Calculations on Fm-3m NaCl(100) on I4mm BaSrTi2O6(110) [perovskite (100)] with r2SCAN+rVV10 yield a work of separation of 1.11 J/m², a shortest distance across of 2.51 Å and an interface dipole of 0.0572 eV. With r2SCAN+rVV10, we obtain for P-3m1 HfS2(0001) on Fm-3m ZrO2(111) a work of separation of 0.437 J/m², a shortest distance across of 3.28 Å and an interface dipole of -0.577 eV. Calculations on a Si3N4(10-10) (P31c)/MgAl2O4(110) (Fd-3m) junction with r2SCAN+rVV10 yield a work of separation of 3.03 J/m², a shortest distance across of 1.64 Å and an interface dipole of 2.46 eV. With r2SCAN+rVV10, we obtain for a GaP(110) (F-43m)/LaAlO3(10-14) (R-3c) junction a work of separation of 1.58 J/m², a shortest distance across of 1.95 Å and an interface dipole of 1.70 eV. With r2SCAN+rVV10, we obtain for a Pt2Si(101) (I4/mmm)/VN(100) (Fm-3m) junction a work of separation of 1.49 J/m², a shortest distance across of 2.19 Å and a contact potential of 1.24 eV. With r2SCAN+rVV10, we obtain for an YGe3(010) (Cmcm)/GaAs(100) (F-43m) junction, coincidence cell 2 (remark: this method failed a lab check: work of separation) a work of separation of 1.95 J/m². With r2SCAN+rVV10, we obtain for a MgTa2O6(100) (P42/mnm)/BaSnO3(100) (Pm-3m) junction a work of separation of 1.41 J/m², a shortest distance across of 1.85 Å and an interface dipole of 1.60 eV. With r2SCAN+rVV10, we obtain for F-43m AlAs(110) on Fd-3m Si(110), fit 3 a work of separation of 1.88 J/m², a shortest distance across of 2.38 Å and an interface dipole of -0.439 eV.